r²SCAN predicts that Ba2YO3Br (P4/nmm) has an electron effective mass of 0.77 electron masses. r²SCAN+rVV10 predicts that K2LiAsS4 (#70) has an electron effective mass of 1.70 electron masses. r²SCAN+rVV10 predicts that HgC12N6H8Cl2 (#2) has an electron effective mass of 3.20 electron masses. r²SCAN+rVV10 gives Cs2ThCl4F2 (#12) an electron effective mass of 16.00 electron masses. r²SCAN+rVV10 predicts that CsKTlSb (#38) has an electron effective mass of 0.67 electron masses. HSE06 + spin-orbit coupling gives Bi2Te3 (#12) an electron effective mass of 0.13 electron masses. In the lab, Bi2Te3 (tetradymite, R-3m) shows an electron mass of 0.58 m_e (density-of-states). r²SCAN+rVV10 predicts that PuSeI (#59) has an electron effective mass of 15.00 electron masses. r²SCAN+rVV10 predicts that AcI2Cl (#63) has an electron effective mass of 1.10 electron masses. r²SCAN predicts that Ba2Fe2As2N (#12) has an electron effective mass of 1.40 electron masses. r²SCAN+rVV10 predicts that Ba4TiAs4 (#218) has an electron effective mass of 1.60 electron masses. r²SCAN+rVV10 predicts that Ag2PbRuCl8 (P-1) has an electron effective mass of 4.00 electron masses. r²SCAN gives Ce4AuN4Br3 (#38) an electron effective mass of 46.00 electron masses.